Computed values

Within r²SCAN, Sc2RuCo(110) (P4/mmm) (6.6 Å thick layer) is found to have a surface formation energy of 2.13 J/m^2. Ta5Fe(110) (P4/mmm) (4.5 Å thick layer) was studied in vdW-DF-cx (remark: doubtful: it includes the strain energy of another functional's geometry), where its surface formation energy equals 2.99 J/m^2.